First-principles data

[r²SCAN] Ag₅Au₂Ge [Pbam]: interband ε2 (3 eV) = 5.8, interband ε2 (5 eV) = 4.6
[r²SCAN] Ta5Sn2Si [I4/mcm] (remark: metallic, and in good metals electrons carry most of the heat): bulk over shear modulus = 1.98, longitudinal sound speed = 4.86 km/s, transverse sound speed = 2.67 km/s, mean sound speed = 2.97 km/s, Debye temperature = 339 K, minimum lattice thermal conductivity = 0.83 W/(m K)
[r2SCAN+U] O₂₄P₆SnV₅ [P1]: mean Bader charge (Sn) = 2.74 e, mean Bader charge (V) = 1.98 e, mean Bader charge (P) = 3.91 e, mean Bader charge (O) = -1.50 e
[r²SCAN] Fe₂Ni₉Ti [P4/mmm]: interband ε2 (3 eV) = 18, interband ε2 (5 eV) = 6.0
[r²SCAN] BaCrLa₂N₄ [Cmcm]: electrons per atom (filled shells, Ba 5p) = 5.9, band centre from the Fermi level (filled shells, Ba 5p) = -13.60 eV, electrons per atom (filled shells, La 5d) = 1.5, band centre from the Fermi level (filled shells, La 5d) = -2.84 eV, electrons per atom (filled shells, La 4f) = 0.2, band centre from the Fermi level (filled shells, La 4f) = -2.25 eV
[r2SCAN+rVV10] C₂₁H₁₈O₇ [P1]: hole mass (along a) = 4.6 m_e
[r²SCAN] Au₄Cs₅I [P4/mmm]: field gradient Vzz (I) = 6.26 ×10²¹ V/m², field gradient's asymmetry (I) = 0.00, quadrupole coupling size (I) = 104 MHz, highest NQR line (I) = 31.3 MHz
[r²SCAN] LaNi3GaB [P6/mmm]: electrons per atom (filled shells, Ga 4s) = 1.1, band centre from the Fermi level (filled shells, Ga 4s) = -7.19 eV, electrons per atom (filled shells, Ga 4p) = 2.3, band centre from the Fermi level (filled shells, Ga 4p) = -3.35 eV, electrons per atom (filled shells, B 2p) = 2.7, band centre from the Fermi level (filled shells, B 2p) = -4.19 eV
[r²SCAN] CuGa₄Rh₃ [I4/mmm]: bulk modulus = 175 GPa
[r²SCAN] LaAuN [I4/mmm]: bulk over shear modulus = 4.89, longitudinal sound speed = 3.54 km/s, transverse sound speed = 1.42 km/s, mean sound speed = 1.61 km/s, Debye temperature = 174 K, minimum lattice thermal conductivity = 0.47 W/(m K)
[r2SCAN+U] Cu₂MnO₅ [P-1]: elastic constant (C44) = 35.0 GPa, elastic constant (C55) = 40.2 GPa, elastic constant (C66) = 47.1 GPa, elastic constant (C14) = -3.5 GPa, elastic constant (C15) = 41.3 GPa, elastic constant (C16) = 9.3 GPa
[r²SCAN] BrLa₂S₅Sb [Pnma]: gap slope with pressure = 29.5 meV/GPa, computed gap slope with log volume = -1.52 eV, computed least direct gap slope with log volume = -1.51 eV, hydrostatic bulk modulus = 51.5 GPa